First-principles data

- interstitial H in amorphous InGaZnO4 of low density (5.24 g/cm³), charge -1, as a hydroxyl whose O is bonded to Ga at 1.85 Å, In at 2.15 Å, with the next O 1.67 Å from H: DFT-r2SCAN (remark: a learned potential made the glass; this method's wavenumbers just missed their lab check) O-H stretching vibration wavenumber without anharmonic correction 3042 cm-1, d(O–H) 0.998 Å, Q<sub>B</sub>(H) 0.64 e